Computed values

formula	system	method	remark	result
reaction Ru(Me-amd)2(CO)2* + H* → Ru(Me-amd)(CO)2* + HMe-amd* on Ru(10-15)	HMe-amd: N,N'-dimethylacetamidine, Me-amd: N,N'-dimethylacetamidinate	harmonic transition-state theory on rev-vdW-DF2	this method missed its lab check on barriers; a lower path, on which other bonds change too, may exist; only an estimate, as no saddle converged; further bonds break past the saddle	base-10 logarithm of the per-site forward rate constant in s⁻¹ at 200 °C and unit coverages 1.3; base-10 logarithm of the per-site forward rate constant in s⁻¹ at 300 °C and unit coverages 3.5; base-10 logarithm of the per-site forward rate constant in s⁻¹ at 400 °C and unit coverages 5.1; log10 of the site-normalized backward rate constant in s⁻¹ at unit coverages, 300 °C -7.1
surface reaction cyclo[C(CCH)CHCHCHCH](ads) → cyclo[C(C)CHCHCHCH](ads) + CH(ads) on Mo(110)	-	harmonic transition-state theory on RPBE//rev-vdW-DF2	-	lg(k_fwd/s⁻¹) at 200 °C 1.6; lg(k_fwd/s⁻¹) at 300 °C 3.7; lg(k_fwd/s⁻¹) at 400 °C 5.2; log10 of the site-normalized backward rate constant in s⁻¹ at unit coverages, 300 °C 2.2